{"compound": "VHf2S2Se4", "space_group": "No. 5", "method": "r2SCAN+rVV10", "calculated energy band gap [eV]": 0.00}
{"compound": "AlB2-type TaB2", "space_group": "P6/mmm", "method": "PET-MAD-S 1.6 (machine-learned potential)", "remark": "without LO-TO splitting", "highest-frequency Γ mode without LO–TO splitting [cm⁻¹]": 832}
{"compound": "TiReS3Se", "space_group": "No. 156", "method": "rVV10", "remark": "without LO-TO splitting", "highest-frequency Γ mode without LO–TO splitting [cm⁻¹]": 382}
{"compound": "CaLaIn4", "space_group": "No. 44", "system": "[100] axis strained by -3%, remaining dimensions unchanged", "method": "PET-MAD-S 1.6 (machine-learned potential)", "lowest q = 0 optical phonon frequency ν_opt (minus sign if imaginary) [cm⁻¹]": 58.29}
{"compound": "ZnHg3Se4", "space_group": "No. 160", "method": "DFT-PBEsol", "volume [Å3/atom]": 27.2}
{"compound": "B2NP", "space_group": "No. 156", "method": "MACE-MPA-0 (machine-learned potential)", "single-crystal elastic constant C44 [GPa]": 87.09, "VRH Poisson's ratio": 0.290, "empirically estimated Vickers hardness [GPa]": 13.83, "speed of sound (longitudinal, polycrystalline) [km/s]": 10.07, "shear sound speed (polycrystalline) [km/s]": 5.479, "Debye temperature from elastic constants [K]": 872.8}
{"compound": "Mg3Hf4Zr2", "space_group": "No. 2", "system": "at 4 GPa", "method": "HISS", "mean density of states in a window of roughly ±0.2 eV centred on EF [states/eV per atom]": 0.366}
{"compound": "Mg3Sc2Au2Zn", "space_group": "No. 115", "method": "OFR2", "mean density of states in a window of roughly ±0.2 eV centred on EF [states/eV per atom]": 0.495}
{"compound": "F", "space_group": "No. 87", "system": "at 2 GPa", "method": "r2SCAN+D3(BJ)", "remark": "doubtful", "volume [Å3/atom]": 13.1}
{"compound": "Cd7S4Se3", "space_group": "R3m", "method": "DFT-r2SCAN", "lowest q = 0 optical phonon frequency ν_opt (minus sign if imaginary) [cm⁻¹]": 20.16, "average lattice thermal conductivity at room temperature [W/mK]": 5.636, "lattice thermal conductivity κ⊥ (normal to c) at room temperature [W/mK]": 6.060, "κL,c(300 K) [W/mK]": 4.789, "mean phonon thermal conductivity κph at room temperature, excluding phonon-isotope scattering [W/mK]": 5.792}
{"compound": "antiperovskite Sc3InN", "system": "-1% [111] uniaxial strain", "method": "DFT-PBEsol", "mean density of states in a window of roughly ±0.2 eV centred on EF [states/eV per atom]": 0.457, "strain energy [meV atom⁻¹]": 1.136, "σ (uniaxial, tension positive) [GPa]": -2.155}
{"compound": "Pb3STe2", "space_group": "No. 139", "method": "PET-MAD-S 1.6 (machine-learned potential)", "volume [Å3/atom]": 32.4}
{"compound": "SrCa2As2", "space_group": "No. 164", "method": "SevenNet-l3i5 (machine-learned potential)", "VRH shear modulus G [GPa]": 17.89, "aggregate Young's modulus Y (VRH) [GPa]": 46.21, "single-crystal elastic constant C11 [GPa]": 62.83, "single-crystal elastic constant C12 [GPa]": 33.23, "single-crystal elastic constant C13 [GPa]": 26.04, "single-crystal elastic constant C33 [GPa]": 44.12}
{"compound": "LuH2I", "space_group": "No. 166", "method": "optPBE-vdW", "formation energy from the elements [eV per atom]": -0.97}
{"compound": "Ba3Ga2O6", "space_group": "No. 139", "method": "DFT-PBEsol", "lowest q = 0 optical phonon frequency ν_opt (minus sign if imaginary) [cm⁻¹]": 65.71, "direction-averaged optical dielectric constant": 4.734, "directionally averaged long-wavelength refractive index": 2.176}
{"compound": "Sn5STe4", "space_group": "No. 166", "method": "DFT-r2SCAN", "formation energy from the elements [eV per atom]": -0.28}